Calculated properties

formula  system  method  remark  Hirshfeld spin population on the N,N'-dimethylacetamidinato ligand
gaseous BCl2(Me-amd)⁻  doublet, anion of: dichloro(N,N'-dimethylacetamidinato)borane  ωB97X-D3(BJ)  -  0.95
gaseous SiF3(Me-amd)⁻  doublet, anion of: (N,N'-dimethylacetamidinato)trifluorosilane  ωB97X-D3(BJ)  the ion is at best metastable  0.94
gaseous SiF3(Me-amd)⁺  doublet, cation of: (N,N'-dimethylacetamidinato)trifluorosilane  ωB97X-D3(BJ)  -  0.97